Simulation summary

Crystal; Space group; Case; Method; Remark; Result
orthorhombic Al4 Mo1; Immm; on the lattice of MoGa4; RPBE; doubtful; near-Fermi-level density of states (DOS, window half-width ≈ 0.2 eV) 0.123 states/eV per atom
orthorhombic Co3 Mo3 Ta2; Amm2; at 9 GPa; DFT-LDA; -; near-Fermi-level density of states (DOS, window half-width ≈ 0.2 eV) 1.218 states/eV per atom
monoclinic Fe1 Mn1 Ni2; C2/m; +2% uniaxial strain along [100], other dimensions held; DFT (PBE); not the ground state; "near-Fermi-level density of states (DOS, window half-width ≈ 0.2 eV) 1.471 states/eV per atom; average Fermi velocity 2.243 10⁵ m/s; DOS spin polarization near E_F 1.37 %; max. atomic spin moment m_s 2.185 μB; strain energy 4.035 meV per atom; uniaxial stress (+ tensile, − compressive) 6.249 GPa"
tetragonal C2 Hf2 N3 Ti3; I4/mmm; +2.4% biaxial strain in the (001) plane; LAK; -; "near-Fermi-level density of states (DOS, window half-width ≈ 0.2 eV) 0.361 states/eV per atom; strain energy 20.42 meV per atom; average in-plane normal stress (+ tensile, − compressive) 12.28 GPa"
cubic Se2 Zr1; Fm-3m; -; DFT-LDA; doubtful; near-Fermi-level density of states (DOS, window half-width ≈ 0.2 eV) 0.558 states/eV per atom
Sr2RuZrO6; P4/mmm; at 8 GPa; vdW-DF-cx; -; near-Fermi-level density of states (DOS, window half-width ≈ 0.2 eV) 0.459 states/eV per atom
tetragonal Ge1 In1 Sb1 Te4; I-4m2; at 2 GPa; DFT (PBE); -; near-Fermi-level density of states (DOS, window half-width ≈ 0.2 eV) 0.365 states/eV per atom
monoclinic C1 Si4; C2/m; at 6 GPa; GFN1-xTB (tight binding); -; near-Fermi-level density of states (DOS, window half-width ≈ 0.2 eV) 0.218 states/eV per atom
Pd2Pt2GeSi3; Pm; -; DFT (PBE); -; near-Fermi-level density of states (DOS, window half-width ≈ 0.2 eV) 0.263 states/eV per atom
tetragonal Bi1 Li2 P1 Pb1; P4mm; -; vdW-DF-cx; -; near-Fermi-level density of states (DOS, window half-width ≈ 0.2 eV) 0.412 states/eV per atom
Co2PF; R-3m; -; DFT-LDA; -; "near-Fermi-level density of states (DOS, window half-width ≈ 0.2 eV) 0.711 states/eV per atom; average Fermi velocity 2.643 10⁵ m/s"
WTiSe4; -; sheet; DFT (PBE); -; near-Fermi-level density of states (DOS, window half-width ≈ 0.2 eV) 0.527 states/eV per atom
CoCu; P2/m; -; DFT (PBEsol); -; "near-Fermi-level density of states (DOS, window half-width ≈ 0.2 eV) 0.890 states/eV per atom; DOS spin polarization near E_F -61.41 %; max. atomic spin moment m_s 1.538 μB"
hexagonal close-packed Mg; -; -; PBE+D3; doubtful; near-Fermi-level density of states (DOS, window half-width ≈ 0.2 eV) 0.331 states/eV per atom
WMn2Sn; Fm-3m; -; DFT-LDA; doubtful; near-Fermi-level density of states (DOS, window half-width ≈ 0.2 eV) 0.343 states/eV per atom
Hf2CSi; R-3m; at 2 GPa; r2SCAN meta-GGA; -; near-Fermi-level density of states (DOS, window half-width ≈ 0.2 eV) 0.330 states/eV per atom
face-centered cubic Ag; -; at 9 GPa; PW91; -; "near-Fermi-level density of states (DOS, window half-width ≈ 0.2 eV) 0.246 states/eV per atom; average Fermi velocity 14.82 10⁵ m/s"
Ti3NbN4; P4/mmm; -; r2SCAN meta-GGA; -; near-Fermi-level density of states (DOS, window half-width ≈ 0.2 eV) 0.421 states/eV per atom
PtNi3SiGe3; Pm; -0.8% biaxial strain in the (001) plane; DFT (PBE); -; near-Fermi-level density of states (DOS, window half-width ≈ 0.2 eV) 0.322 states/eV per atom
orthorhombic Co1 Ge1 Ni1 Si1; Pmmm; -; rSCAN; -; "near-Fermi-level density of states (DOS, window half-width ≈ 0.2 eV) 0.534 states/eV per atom; average Fermi velocity 4.842 10⁵ m/s"
HfZrC2; R-3m; -; r2SCAN meta-GGA; -; near-Fermi-level density of states (DOS, window half-width ≈ 0.2 eV) 0.128 states/eV per atom
monoclinic C4 Cr1 Ti2 V1; C2/m; -; r2SCAN meta-GGA; -; near-Fermi-level density of states (DOS, window half-width ≈ 0.2 eV) 0.457 states/eV per atom
rhombohedral Au1 F1 In1 N1; R3m; -; TPSS; -; "near-Fermi-level density of states (DOS, window half-width ≈ 0.2 eV) 0.333 states/eV per atom; average Fermi velocity 1.858 10⁵ m/s"
cubic Hf1 N1; Fm-3m; on the lattice of NbN; DFT (PBE); -; near-Fermi-level density of states (DOS, window half-width ≈ 0.2 eV) 0.284 states/eV per atom
HfTi3N4; R-3m; +1% uniaxial strain along [0001]; DFT (PBEsol); -; "near-Fermi-level density of states (DOS, window half-width ≈ 0.2 eV) 0.368 states/eV per atom; strain energy 1.183 meV per atom; uniaxial stress (+ tensile, − compressive) 4.020 GPa"
rhombohedral C5 Hf2 Mo1 Nb2; R-3m; on the lattice of Ta2Nb2MoC5; DFT (PBE); -; near-Fermi-level density of states (DOS, window half-width ≈ 0.2 eV) 0.306 states/eV per atom
monoclinic Ni4 P4 Sr1 Zr1; C2/m; -; revPBE; -; near-Fermi-level density of states (DOS, window half-width ≈ 0.2 eV) 0.329 states/eV per atom
trigonal Fe1 Mn1 Se2; P-3m1; -2.4% uniaxial strain along [0001], other dimensions held; optB88-vdW; doubtful; "near-Fermi-level density of states (DOS, window half-width ≈ 0.2 eV) 0.456 states/eV per atom; DOS spin polarization near E_F 23.15 %"
orthorhombic N4 Ti1 V2 W1; Pmm2; +1.6% biaxial strain in the (001) plane; DFT (PBE); doubtful; near-Fermi-level density of states (DOS, window half-width ≈ 0.2 eV) 0.133 states/eV per atom
rhombohedral Al4 C5 W1; R-3m; -; DFT (PBEsol); -; near-Fermi-level density of states (DOS, window half-width ≈ 0.2 eV) 0.423 states/eV per atom
RuIrNiCu; Pmm2; -; LDA (VWN); -; "near-Fermi-level density of states (DOS, window half-width ≈ 0.2 eV) 0.999 states/eV per atom; average Fermi velocity 3.045 10⁵ m/s"
rhombohedral N4 Nb3 Ta1; R-3m; at 7.5 GPa; r²SCAN+SOC; -; near-Fermi-level density of states (DOS, window half-width ≈ 0.2 eV) 0.423 states/eV per atom